DFT results

transition-state theory on r²SCAN+rVV10 gives the etch step (*Si)2(*SiH)SiF + HF(g) → (*Si)(*SiH)SiF2 + *SiH (HF breaking the Si-Si back bond; doped with As; As in place of a subsurface Si, two bonds from the site) on H/Si(100)-(2×1) with H-Si-Si-H dimers (1.18 nm² cell) (remark: this method missed its lab check on barriers; a lower path may exist; a state is metallic, and so sensitive to the k-mesh; for very heavy doping, and the dopant's effect is uncertain by about 0.1 eV) a log10 of the rate of crossing the barrier in s⁻¹ (from the gas at 1 Torr, per free site, 25 °C) of -15.5, a log10 of the rate of crossing the barrier in s⁻¹ (from the gas at 1 Torr, per free site, 250 °C) of -7.5, a log10 of the rate of crossing the barrier in s⁻¹ (from the gas at 1 Torr, per free site, 600 °C) of -3.1, a log10 of the rate constant of crossing the barrier in s⁻¹ (from the adsorbed state, 25 °C) of -12.1, a log10 of the rate constant of crossing the barrier in s⁻¹ (from the adsorbed state, 250 °C) of -1.6 and a log10 of the rate constant of crossing the barrier in s⁻¹ (from the adsorbed state, 600 °C) of 4.0.